amorphous phase of In-Ga-Zn-O with 5:1:6 cation stoichiometry, O atom (bonded to 2 In and 1 Ga; 3.65 Å from the defect) at interstitial H (charge -1; as a hydroxyl; nearest metals Ga at 2.4 Å, In at 2.5 Å, Ga at 2.5 Å, Zn at 2.6 Å and Zn at 2.6 Å)
functional: r2SCAN meta-GGA
remark: not checked against measurements; a learned potential made the glass; it may ionize in a larger cell; metals trap two of the electrons, and in HSE06 such forms are almost never as stable as charge +1; includes a lasting rearrangement of the glass; without the cell's charged background, about 0.2 eV higher per unit of positive charge; with the core hole its sign may differ
O 1s binding energy shift in the initial-state approximation, relative to the O mean in the pristine film: -0.12 eV
O 1s binding energy shift in the initial-state approximation, relative to the same atom without the defect: -0.18 eV

amorphous In-Zn-O with In:Zn = 2:1, O atom (neighbours In at 2.10 Å (which has 5 O), In at 2.14 Å (5 O), In at 2.19 Å (5 O), In at 2.21 Å (6 O); 3.18 Å from the defect) at an O vacancy holding one H (charge +1; as H on metal; the missing O was bonded to 2 In and 2 Zn; nearest metals Zn at 1.8 Å, Zn at 2.0 Å, In at 2.1 Å, In at 3.0 Å and In at 3.7 Å)
functional: r2SCAN meta-GGA
remark: not checked against measurements; a learned potential made the glass; includes a lasting rearrangement of the glass; without the cell's charged background, about 0.2 eV higher per unit of positive charge; with the core hole its sign may differ
O 1s binding energy shift in the initial-state approximation, relative to the O mean in the pristine film: 0.63 eV
O 1s binding energy shift in the initial-state approximation, relative to the same atom without the defect: 0.67 eV

amorphous In-Ga-Zn oxide (In:Ga:Zn = 1:1:2), O atom (bonded to 1 In, 1 Ga and 2 Zn; 2.65 Å from the defect) at interstitial H (charge -1; as a hydroxyl; nearest metals Ga at 2.3 Å, Ga at 2.4 Å, In at 2.8 Å, In at 2.8 Å and Zn at 2.9 Å)
functional: r2SCAN meta-GGA
remark: not checked against measurements; a learned potential made the glass; it may ionize in a larger cell; metals trap two of the electrons, and in HSE06 such forms are almost never as stable as charge +1; includes a lasting rearrangement of the glass; without the cell's charged background, about 0.2 eV higher per unit of positive charge; with the core hole its sign may differ
O 1s binding energy shift in the initial-state approximation, relative to the O mean in the pristine film: 0.31 eV
O 1s binding energy shift in the initial-state approximation, relative to the same atom without the defect: -0.07 eV

amorphous In-Ga-O with In:Ga = 1:2, O atom (bonded to 2 In and 1 Ga; 3.08 Å from the defect) at an O vacancy holding one H (charge +1; as H on metal; the missing O was bonded to 1 In and 2 Ga; nearest metals Ga at 1.7 Å, In at 2.2 Å, Ga at 2.4 Å, In at 3.2 Å and Ga at 3.6 Å)
functional: r2SCAN meta-GGA
remark: not checked against measurements; a learned potential made the glass; without the cell's charged background, about 0.2 eV higher per unit of positive charge; with the core hole its sign may differ
O 1s binding energy shift in the initial-state approximation, relative to the O mean in the pristine film: -0.29 eV
O 1s binding energy shift in the initial-state approximation, relative to the same atom without the defect: -0.03 eV